Computed values

With r²SCAN, we obtain for NaRu2O4 (Pnma) a modulus of rigidity (G) of 70 GPa and an elastic modulus of 186 GPa.
Calculations on Ca6ZrSe8 (No. 225) with r²SCAN yield a modulus of rigidity (G) of 31 GPa and an elastic modulus of 76 GPa.
Calculations on Zr2NbC3 (No. 62) with r²SCAN yield a modulus of rigidity (G) of 192 GPa and an elastic modulus of 461 GPa.
With r²SCAN+rVV10, we obtain for Ba4BiSbO (No. 107) a modulus of rigidity (G) of 21 GPa and an elastic modulus of 52 GPa.
With r²SCAN, we obtain for Pd3Se8 (R-3) a modulus of rigidity (G) of 12 GPa and an elastic modulus of 35 GPa.
With r²SCAN, we obtain for NaEr4Ge4 (No. 62) a modulus of rigidity (G) of 47 GPa and an elastic modulus of 117 GPa.
Calculations on Cu2BeSnS4 (No. 121) with r²SCAN+rVV10 yield a modulus of rigidity (G) of 37 GPa and an elastic modulus of 97 GPa.
Experiment gives RbMnF3 (Pm-3m) a shear modulus of 34.1 GPa (perovskite (cubic), 295 K, Hill average from single-crystal constants, ultrasonic pulse). With r²SCAN+rVV10, we obtain for perovskite RbMnF3 (Pm-3m) a modulus of rigidity (G) of 35 GPa and an elastic modulus of 90 GPa.
With r²SCAN, we obtain for Ti2Sn3Si (No. 51) a modulus of rigidity (G) of 50 GPa and an elastic modulus of 127 GPa.
With r²SCAN, we obtain for Ba2ScIrO6 (No. 225) a modulus of rigidity (G) of 93 GPa and an elastic modulus of 234 GPa.
With r²SCAN+rVV10, we obtain for SrAu2Sb2 (No. 11) a modulus of rigidity (G) of 19 GPa and an elastic modulus of 52 GPa.
Calculations on InAlO2 (No. 166) with r²SCAN yield a modulus of rigidity (G) of 101 GPa and an elastic modulus of 253 GPa.
With r²SCAN+rVV10, we obtain for alpha-BaZn2As2 (No. 62) a modulus of rigidity (G) of 36 GPa and an elastic modulus of 91 GPa.
With r²SCAN, we obtain for BiSc3Te2 (No. 194) a modulus of rigidity (G) of 39 GPa and an elastic modulus of 97 GPa.
With GGA-PBEsol, we obtain for Y2BC2 (No. 139) a modulus of rigidity (G) of 39 GPa and an elastic modulus of 106 GPa.
With r²SCAN, we obtain for Y3Au7Si4 (No. 12) a modulus of rigidity (G) of 45 GPa and an elastic modulus of 121 GPa.
With r²SCAN, we obtain for BaAg2Au3 (No. 63) a modulus of rigidity (G) of 20 GPa and an elastic modulus of 55 GPa.
With r²SCAN+rVV10, we obtain for Sc2BC2 (No. 139) a modulus of rigidity (G) of 79 GPa and an elastic modulus of 202 GPa.
With r²SCAN, we obtain for PHS2 (No. 33) a modulus of rigidity (G) of 4 GPa and an elastic modulus of 9 GPa.
With r²SCAN+rVV10, we obtain for Ge4Te3Se (No. 160) a modulus of rigidity (G) of 26 GPa and an elastic modulus of 64 GPa.
Calculations on In3GaO6 (No. 146) with r²SCAN yield a modulus of rigidity (G) of 75 GPa and an elastic modulus of 197 GPa.
Calculations on Y2SbSe (No. 59) with r²SCAN yield a modulus of rigidity (G) of 43 GPa and an elastic modulus of 108 GPa.
With r²SCAN, we obtain for Cd3Te2S (No. 9) a modulus of rigidity (G) of 15 GPa and an elastic modulus of 41 GPa.
With r²SCAN, we obtain for Ga3SiCN3 (No. 6) a modulus of rigidity (G) of 133 GPa and an elastic modulus of 328 GPa.